crystal & case & theory & remark & result \\
\hline
single-silanol-terminated (101) surface of α-cristobalite SiO₂ with a hydroxyl density of 4.9 nm⁻² & etch step (*O)3Si(NH2) + H2O(g) → (*O)2Si(NH2)(OH) + *OH (H2O breaking the Si-O back bond), 1.63 nm² cell & r2SCAN+rVV10 & charges from the smooth valence density & combined Bader charge at the saddle point of the atoms originally in the gas phase -0.08 e; sum of the Bader charges of the atoms from the gas phase (products adsorbed) -0.12 e \\
β-Si₃N₄(101̄0) surface without terminating groups & etch step HBr(g) → Br (on 1 Si) + H (on 1 N) (HBr splitting its H-Br bond, starting over Si and N), 1.32 nm² cell & r2SCAN+rVV10 & the product has a lower form; charges from the smooth valence density & sum of the Bader charges of the atoms from the gas phase (products adsorbed) -0.16 e \\